- tetragonal RuZn [P4/mmm, #123], on the lattice of FeZn: PBEsol+DMFT largest lasting magnetic moment of any d shell in the paramagnetic regime 0.289 Bohr magnetons, highest instantaneous on-site magnetic moment of the d electrons 1.476 Bohr magnetons, quasiparticle mass renormalisation 1.321
- rhombohedral TiW2Mo4Al [R-3m, #166], R-3m order with 50% unlike pairs: EAM (force field) Debye temperature from elastic constants 392.8 K
- trigonal Na3LaAs2 [P-3m1, #164]: PET-MAD-S 1.6 (machine-learned potential) C44 32.95 GPa, Poisson's ratio (Hill) 0.210, longitudinal wave velocity of the polycrystalline aggregate 4.514 km s⁻¹, transverse wave speed cT in a polycrystalline solid 2.734 km s⁻¹, Debye temperature from elastic constants 313.5 K
- trigonal La2CAt2 [P-3m1, #164]: rev-vdW-DF2 E_f -0.92 eV/atom